First-principles data

RuTi2Sr3O9 (Cmmm), Nb atom occupying a Ti lattice site, 1 in 4 by GGA-PBEsol (remark: doubtful) -> spin polarisation near the Fermi level -6.51 %